PBEsol on HSE06 geometries gives a complex of iron in an interstitial position and substitutional gallium (Feᵢ–Ga_Si) in c-silicon (charge 0, spin 3/2, about C3v symmetry, nucleus: Si with 4 Si at 2.34 to 2.39 Å and 1 Fe at 2.45 Å, 2.45 Å from the atom with the most spin, mean of 3 alike) an integrated spin magnetization in the atom's Voronoi volume of 0.054 electrons.
DD-PBE0 on HSE06 geometries gives Ta on Hf's site in monoclinic HfO2 (P21/c) (charge 0, spin 1/2, about C1 symmetry, nucleus: Hf with 7 O at 2.04 to 2.26 Å, 3.29 Å from the atom with the most spin) an integrated spin magnetization in the atom's Voronoi volume of 0.001 electrons.